Simulation summary

We ran PBEsol on Mn3Fe6Co4Ni2 (P-1) (remark: doubtful) and found that its mean atomic volume is 10 Å³ per atom.
We ran HSE06 on Cu2Ag3CdMg2 (C222) and found that its mean atomic volume is 17 Å³ per atom.